1. Ta3W2Sb (space group P4/nmm): r²SCAN+rVV10 magnetic moment per atom 0.00 μB per atom
2. TiGe (space group I4₁/amd): r2SCAN meta-GGA magnetic moment per atom 0.00 μB per atom
3. Nb₅V₇O₃₀ (space group P2): r²SCAN+rVV10 volume per atom 12.6 Å³/atom
4. SrLa7Cr4Ru4O24 (space group Pm), neutral O vacancy, O-rich: r2SCAN meta-GGA energy of formation 3.96 eV
5. SrAl₂Te₄(100) slab (space group Fddd): r²SCAN+rVV10 surface formation energy 0.45 J/m^2
6. Ni₁₀In₆PbGe₁₀ (space group Amm2): GGA-PBEsol volume per atom 17.0 Å³/atom
7. Bi₁₅MoSb₁₆Te₄₈ (space group Cm): r²SCAN+rVV10 (remark: the magnetic order is undecided) maximum on-site magnetic moment 2.17 μ_B, spontaneous magnetization 0.01 T, E(lowest non-FM order) − E(FM) -1 meV per magnetic atom
8. RuIr₂Sn₇ (space group I4/mmm): r2SCAN meta-GGA ΔEf -0.24 eV per atom
9. CrSiTeO₈ (space group P1̄): r²SCAN+rVV10 bulk modulus B0 31 GPa
10. ZnMoN₂(101̄0) slab (space group P6₃mc): r2SCAN meta-GGA ionisation energy 3.70 eV
11. La₅RhTe₄ (space group C2/m): r²SCAN+rVV10, with faces that a learned potential relaxed and DFT didn't 5 nm particle formation energy from slabs optimized with a machine learning potential rather than DFT -1.423 eV per atom
12. SrSi₄O₉(101̄2) slab (space group P6̄c2): r2SCAN meta-GGA surface formation energy 1.29 J/m^2
13. Na₂TcO₄F (space group I4₁/amd): r2SCAN meta-GGA volume per atom 16.1 Å³/atom
14. BiZn₇O₃F₁₃ (space group P2₁): r2SCAN meta-GGA high-frequency dielectric constant ε∞ (r2SCAN) 3.13
15. Ca3Mg2RuO3 (space group P4/mmm): r²SCAN+rVV10 magnetic moment per atom 0.00 μB per atom
16. SrSbO₃ (space group P2₁/c): DD-RSH-CAM with spin-orbit coupling calculated bandgap 2.49 eV